gas-phase dissociative ionization e⁻ + IrMeCl3 → IrMeCl2 + Cl⁺ + 2 e⁻ | r2SCAN-D4//ωB97X-D3(BJ) (remark: not checked against measurements) | thermochemical threshold energy at 0 K: 15.58 eV
wet-etch step in which aqueous HF cleaves the Si-H bond of SiGe (modeled as the cluster Si(GeH3)2F-H), 1 M etchant, 3 more waters treated explicitly, associative channel | ωB97M-V/SMD//B3LYP-D4 (remark: this method missed its lab check) | Gibbs energy barrier at 25 °C (largest rise from the reactants or any minimum reached first): 64.5 kJ/mol | log10 of the Eyring rate per bond in s⁻¹ (25 °C, 1 mol/L of etchant): 1.5 | log10 of the second-order Eyring rate constant per bond in L mol⁻¹ s⁻¹ (25 °C, dilute limit): 1.5
NbAl3 [I4/mmm], O trapped at a vacancy of Al, the lowest of the inequivalent Al sites, O next to 4 Al and 1 Nb | PBEsol on rescaled r2SCAN geometries (remark: not checked against measurements; includes the vacancy's move to another kind of site) | binding energy of interstitial O to the vacancy (positive if they attract, without zero-point energy): 0.58 eV | binding energy of interstitial O to the vacancy (positive if they attract, with zero-point energy from r2SCAN): 0.56 eV
amorphous InGaZnO4, O atom (bonded to 2 In and 1 Ga; 2.88 Å from the defect) at an O vacancy holding one H (charge -1; as H on metal; the missing O was bonded to 3 In and 1 Ga; nearest metals In at 1.6 Å, In at 1.8 Å, In at 2.2 Å, Zn at 3.5 Å and Ga at 3.6 Å) | r²SCAN (remark: such values missed their lab check; a learned potential made the glass; metals trap two of the electrons, and in HSE06 such forms are almost never as stable as charge +1) | quadrupole coupling C_Q of ¹⁷O: 4.06 MHz | field-gradient asymmetry η: 0.15
H2 adsorbed on α-cristobalite SiO2(101) with 2.4 OSiMe3 and 2.4 OH per nm², coverage 0.61 per nm², intact | HSE06-D3//r2SCAN+rVV10 (remark: not checked against measurements; one of several forms of this termination) | adsorption energy (negative if bound): -0.12 eV
H interstitial in 10:1:1 (In:Ga:Zn) amorphous In-Ga-Zn oxide, site mean | HSE06 + transition-state theory with r2SCAN prefactors (remark: a learned potential made the glass; not checked against measurements) | log10 of the lowest-barrier hop's rate per second (charge +1, the proton moves to another O, at 100 °C): 4.8 | log10 of the lowest-barrier hop's rate per second (charge +1, the proton moves to another O, at 250 °C): 7.2 | log10 of the lowest-barrier hop's rate per second (charge +1, the proton moves to another O, at 400 °C): 8.5
aqueous cleavage of the Si-O bond of Si(CH3)-O at a corner of the cage Si4O6, whose other corners bear H (a cluster model of a low-k organosilicate) by F⁻, 1 M etchant, 3 more waters treated explicitly, associative channel | B3LYP-D4/C-PCM (remark: this method missed its lab check) | Gibbs energy rise at 25 °C (between the two points that set ωB97M-V's barrier): 44.5 kJ/mol
amorphous Al2O3 with 7.2 OH per nm², Br atom (bonded to Al of the surface) of reacted SiBr4 (split into Br3HOSi (with OH from the slab, with no bond to the surface) and Br (on Al)), coverage 0.90 per nm² | HSE06 ΔSCF on r2SCAN+rVV10 geometries (remark: not checked against measurements; one small patch, and a learned potential made the glass; the surface is metastable, as it has a lower form; other products may be lower) | core-level Br 3d5/2 binding-energy shift (relative to Br bonded to Si in gaseous SiBr4): -2.64 eV